Q: What does LDA give for the polar Pca2₁ phase of Hf0.5Zr0.5O2 with 12.5 cat.% Gd and compensating vacancies on 3.12% of O sites ((001) film at -2% biaxial strain, one quasi-random Hf14Zr14Gd4O62 cell, lowest unconstrained path found for polarization reversal in 32 formula units) (remark: not checked against measurements)?
A: The switching barrier is 46.5 meV per formula unit.

Task: estimate the HSE06 on r2SCAN+rVV10 geometries result for ZrO2 (Pca2₁) doped with Sn at 6.25% of the cation sublattice ((111) film at 0% biaxial strain, one quasi-random Zr30Sn2O64 cell, uniform polarization reversal with oxygen crossing the cation planes, through Pbcm) (remark: not checked against measurements).
Answer: switching barrier 167.2 meV per formula unit

Q: What does r2SCAN give for the polar Pca2₁ phase of ZrO2 with 6.25 cat.% Nd and compensating vacancies on 1.56% of O sites ((001) film at -2% biaxial strain, one quasi-random Zr30Nd2O63 cell, uniform polarization reversal with oxygen crossing the cation planes, through Pbcm) (remark: not checked against measurements)?
A: The switching barrier is 123.8 meV per formula unit, the energy of the reversed state relative to the start, with the dopants left in place is 3.9 meV per formula unit and the spontaneous polarization (half the charge switched along c) is 65.4 μC/cm².

Task: estimate the LDA result for Pca21 ZrO2 with N replacing 1.56% of the anions and F replacing 1.56% of the anions (stress-free, Zr32O62NF cell, uniform polarization reversal with oxygen crossing the cation planes, through Pbcm) (remark: not checked against measurements).
Answer: switching barrier 131.7 meV per formula unit, energy of the reversed state relative to the start, with the dopants left in place 2.9 meV per formula unit and spontaneous polarization (half the charge switched along c) 65.6 μC/cm²

Q: What does r2SCAN give for polar orthorhombic (Pca21) HfO2 with La on 12.5% of the cation sites and compensating vacancies on 3.12% of the O sites, with the dopants filling adjacent cation planes in turn, normal to the polar phase's a axis (stress-free, Hf28La4O62 cell, lowest unconstrained path found for polarization reversal in 32 formula units) (remark: not checked against measurements)?
A: The switching barrier is 52.0 meV per formula unit.

Q: What does r2SCAN+rVV10 give for the polar Pca2₁ phase of Hf0.5Zr0.5O2 with 12.5 cat.% Y and compensating vacancies on 3.12% of O sites ((001) film at +2% biaxial strain, one quasi-random Hf14Zr14Y4O62 cell, uniform polarization reversal with the polar and spacer layers swapping roles) (remark: not checked against measurements)?
A: The switching barrier is 32.5 meV per formula unit, the energy of the reversed state relative to the start, with the dopants left in place is 27.2 meV per formula unit and the spontaneous polarization (half the charge switched along c) is 34.2 μC/cm².

Task: estimate the PBEsol result for wurtzite ZnO with Na on 8.33% of the cation sites and In on 8.33% of the cation sites (stress-free, one quasi-random Zn40Na4In4O48 cell, lowest unconstrained path found for polarization reversal in 48 formula units) (remark: not checked against measurements).
Answer: switching barrier 49.7 meV per formula unit

Q: What does r2SCAN+rVV10 give for polar orthorhombic (Pca21) ZrO2 with Ta on 6.25% of the cation sites and N on 3.12% of the anion sites (stress-free, one quasi-random Zr30Ta2O62N2 cell, uniform polarization reversal with oxygen crossing the cation planes, through Pbcm) (remark: not checked against measurements)?
A: The switching barrier is 129.6 meV per formula unit, the energy of the reversed state relative to the start, with the dopants left in place is 6.3 meV per formula unit and the spontaneous polarization (half the charge switched along c) is 66.6 μC/cm².